DFT results

- CdZnSeS (P3m1): DFT-r2SCAN shortest Zn–S bond length 2.43 Å, shortest Zn–Se bond length 2.45 Å, shortest Cd–S bond length 2.53 Å